{"formula": "chalcopyrite CuGaTe2", "sg": "I-42d", "case": "(110) surface", "xc": "r²SCAN+rVV10", "surface energy [J/m2]": 0.50}
{"formula": "orthorhombic magnesium silicon nitride", "xc": "r²SCANh", "energy of formation [eV/atom]": -1.39}